First-principles data

revTPSS run on AgBO2 in I-42d, (110) surface, 14.8 Å film (remark: doubtful: it includes the strain energy of another functional's geometry) finished: surface energy = 0.4 J/m2
MACE-MPA-0 (machine-learned potential) run on Co₃Fe₄ (100) surface in I4/mmm, tetragonal, t_film = 4.2 Å finished: surface energy = 2.7 J/m2
PET-MAD-S 1.6 (machine-learned potential) run on Rh₂Ta (001) surface in Cmcm, orthorhombic, t_film = 9.7 Å finished: surface energy = 2.7 J/m2
r²SCAN run on CuPdZrMg (110) surface in F4̄3m, cubic, t_film = 6.8 Å finished: surface energy = 1.5 J/m2
PBEsol+SOC run on ZrV2B2 in I4/mmm, (100) surface, 5.1 Å film finished: surface energy = 3.4 J/m2
r²SCAN run on Pd₃Pt₂Fe₄ (100) surface in C2/m, monoclinic, t_film = 4.0 Å finished: surface energy = 2.0 J/m2
MACE-MPA-0 (machine-learned potential) run on Mn2Ag2AlS6 in C2/m, (010) surface, 10.1 Å film finished: surface energy = 0.4 J/m2
HISS run on Y₂Ba₂Ge₂O (100) surface in I4/mmm, tetragonal, t_film = 11.6 Å (remark: doubtful: it includes the strain energy of another functional's geometry) finished: surface energy = 1.1 J/m2
HSE06 run on RuB (101̄0) surface in P6₃/mmc, hexagonal, t_film = 4.9 Å (remark: doubtful: it includes the strain energy of another functional's geometry) finished: surface energy = 2.5 J/m2
PET-OMat-S (machine-learned potential) run on MgBi2O6 in P42/mnm, (001) surface, 4.9 Å film finished: surface energy = 1.6 J/m2
r²SCAN run on Sn₂BaTe₃ (010) surface in P1̄, triclinic, t_film = 7.0 Å (remark: doubtful: it includes the strain energy of another functional's geometry) finished: surface energy = 0.4 J/m2
HSE12 run on TiWO₄ (110) surface in I4₁md, tetragonal, t_film = 7.1 Å (remark: doubtful: it includes the strain energy of another functional's geometry) finished: surface energy = 0.8 J/m2
MS-B86bl run on InPt₂Y (100) surface in P2₁/m, monoclinic, t_film = 10.5 Å (remark: doubtful: it includes the strain energy of another functional's geometry) finished: surface energy = 0.8 J/m2
PBEsol run on RuNi4Al5 in P4/m, (101) surface, 10.7 Å film finished: surface energy = 2.4 J/m2
MACE-MPA-0 (machine-learned potential) run on BaSrMgPd in R3m, (11-20) surface, 9.1 Å film finished: surface energy = 0.4 J/m2
HSE06 run on W₅V₄Nb (110) surface in P4/mmm, tetragonal, t_film = 6.5 Å (remark: doubtful: it includes the strain energy of another functional's geometry) finished: surface energy = 3.3 J/m2